First-principles data

Ca3RuO6 (R-3) / DFT-r2SCAN / enthalpy of formation: -2.41 eV per atom
ordered CdTe0.5S0.5 (No. 115), at a temperature of 300 K / r2SCAN+rVV10 / third- to second-order force ratio F_3/F_2 in percent at classical thermal displacements: 25 / percent of heat-carrying phonon scattering due to four-phonon processes: 31 / off-diagonal contribution to lattice thermal conductivity in percent: 1
marcasite-type RuTe2 (Pnnm) / DFT-r2SCAN / computed bandgap energy: 0.52 eV; vs experiment: RuTe2 (phase not stated): band gap = 0.25 eV
AlPS4 (I222) / r2SCAN+rVV10 and r2SCAN / main Raman peak position: 427 1/cm / percentage of the total Raman spectral area in the strongest line: 53 / Raman efficiency dS/dΩ of the most intense line: 860 ×10⁻⁹ per cm per sr / sum of the scattering efficiencies of all Raman lines: 1600 ×10⁻⁹ per cm per sr / average electronic permittivity ε_el: 4.00
VCuAg2Te4 (No. 111), electrons as charge carriers / r2SCAN + spin-orbit coupling (remark: The undoped crystal's own electrons and holes change the coefficient by 10 μV/K or more up to 10¹⁹ per cm³ at 600 K and up to 10²⁰ at 900 K, and the second set's often at heavier doping and lower temperature too. Those values, of which some even have their sign reversed, hang on the gap, and on giving electrons and holes the same relaxation time. r2SCAN usually makes a gap too narrow) / thermoelectric power at 300 K and a carrier density of 1e+18 cm⁻³: -708 μV/K / thermoelectric power at 300 K and a carrier density of 1e+19 cm⁻³: -510 μV/K / thermoelectric power at 300 K and a carrier density of 1e+20 cm⁻³: -313 μV/K / thermoelectric power at 300 K and a carrier density of 1e+21 cm⁻³: -134 μV/K
Pd2SrSi2 (No. 139) / DFT-r2SCAN (remark: without LO-TO splitting) / highest phonon wavenumber at q = 0 (without LO–TO splitting): 293 1/cm
HfAg2BaSe4 (No. 23) / r2SCAN+rVV10 and r2SCAN / ν of the strongest IR band: 235 1/cm / IR intensity of the most intense mode: 208 km/mol / total infrared absorption intensity: 1116 km/mol / highest longitudinal-optic (LO) polar mode frequency: 251 1/cm
BaTi2P4O14 (No. 15) / r2SCAN+U / computed E_g (direct): 1.82 eV
nalipoite (Li2NaPO4), at a temperature of 300 K / DFT-r2SCAN / median mean free path (MFP) of heat-conducting phonons: 21 nm / v_median of heat-carrying phonons: 3.9 km/s / median heat-carrier lifetime: 5.9 ps
Mg2MnF6 (P-31m), at 300 K / r2SCAN+U / 50% thermal conductivity accumulation frequency at 100 nm grain size: 105 1/cm / 90% thermal conductivity accumulation frequency at 100 nm grain size: 271 1/cm
Sn3O4 (P21/c) / r2SCAN+rVV10 / Sn root mean square displacement (1D RMSD) at 298 K: 0.084 Å / O root mean square displacement (1D RMSD) at 298 K: 0.096 Å
γ-MoCuO4 / DFT-r2SCAN / vibrational free energy F_vib at T = 50 K: 69 meV atom⁻¹ / vibrational free energy F_vib at T = 100 K: 67 meV atom⁻¹ / vibrational free energy F_vib at T = 200 K: 57 meV atom⁻¹ / vibrational free energy F_vib at T = 298 K: 40 meV atom⁻¹ / vibrational free energy F_vib at T = 600 K: -50 meV atom⁻¹ / vibrational free energy F_vib at T = 1000 K: -223 meV atom⁻¹